Calculated properties

N on Si's site near the interface of SiO2 on Si(001) (model 2), 3.1 Å into the Si from interface 1 / TASK (remark: one site in one model; one charge is only metastable; the same calculation in HSE06 missed its lab check) / trap energy ET − EV for the +1/0 transition, referenced to the Si valence band: -0.12 eV
a regular Si-Si bond with added Cl near the interface of Si4O5N2 on Si(001), 1.0 Å into the Si from interface 1 / HSE06 (remark: one site in one model; a metastable level; the passivant doesn't stay bonded at the defect; the defect moves or rebonds away from this site; its rebonding leaves an atom further out short of a bond; this method missed its lab check) / trap energy ET − EV for the 0/-1 transition, referenced to the Si valence band: 0.22 eV
interstitial Si near the interface of HfO2/SiO2 on Si(001), 2.6 Å into the amorphous SiO2 from interface 1, the upper (001) face of Si against SiO2, bonded to 2 O at charge +2, bonded to 1 O + 2 Si at charge -2 / HSE06 (remark: one site in one model; one charge is only metastable; includes a wider rearrangement of the stack; the defect moves or rebonds away from this site; not converged with the cell's size; this method missed its lab check) / trap energy ET − EV for the -1/-2 transition, referenced to the Si valence band: 1.29 eV / trap depth below the Si conduction band, -1/-2 transition: -0.16 eV / (-1/-2) charge transition level above the a-SiO₂ VBM: 5.06 eV / E_CBM(a-SiO₂) − ε(-1/-2): 2.42 eV / (-1/-2) charge transition level above the a-HfO₂ VBM: 4.49 eV / E_CBM(a-HfO₂) − ε(-1/-2): 1.07 eV
H_i near the interfaces of the Hf₀.₅Zr₀.₅O₂/SiO₂/Si(001) stack, 0.6 Å into the amorphous SiO2 from interface 2, the first interface of SiO2 with Hf0.5Zr0.5O2, bonded to 1 O at charge +1, bonded to 1 Hf at charge -1 / r²SCAN (remark: one site in one model; one charge is only metastable; the H stays a proton, with its electrons on the stack's own atoms; its depth differs with its charge; the same calculation in HSE06 missed its lab check) / trap energy ET − EV for the 0/-1 transition, referenced to the Si valence band: -0.67 eV